{"compound": "Ba2Ag3GaAl4", "space_group": "No. 115", "system": "Mg on the Ag site (4-fold site), 16.7% Mg", "method": "PBEsol+SOC", "density of states within about 0.4 eV of the Fermi level [states/eV per atom]": 0.567}
{"compound": "ζ′-Au5Sn", "system": "Rh on the Sn site, 1 in 4", "method": "SG4", "density of states within about 0.4 eV of the Fermi level [states/eV per atom]": 0.381}
{"compound": "NaCl-type InTe", "method": "hybrid DFT (HSE06)", "density of states within about 0.4 eV of the Fermi level [states/eV per atom]": 0.384}
{"compound": "Zr6CrN7", "space_group": "No. 166", "system": "neutral antisite Cr on the Zr sublattice (site 3 of 3), 42-atom cell", "method": "hybrid DFT (HSE06)", "density of states within about 0.4 eV of the Fermi level [states/eV per atom]": 0.240, "spin polarisation near the Fermi level [%]": -5.05, "largest spin moment on one atom [μB]": 2.600}
{"compound": "1T-ZrTe2", "method": "rVV10", "density of states within about 0.4 eV of the Fermi level [states/eV per atom]": 0.328}
{"compound": "Y6AsN2S2", "space_group": "No. 12", "system": "Ti on the Y site (site 1 of 2), 1 in 24", "method": "vdW-DF3-opt2", "density of states within about 0.4 eV of the Fermi level [states/eV per atom]": 0.415}
{"compound": "ScPt3Al2", "space_group": "No. 194", "method": "DFT (r2SCAN)", "density of states within about 0.4 eV of the Fermi level [states/eV per atom]": 0.266}
{"compound": "LiCa5Zn5Sn", "space_group": "No. 44", "method": "DFT (r2SCAN)", "density of states within about 0.4 eV of the Fermi level [states/eV per atom]": 0.505, "highest zone-centre vibration of the computed cell [cm⁻¹]": 277.5}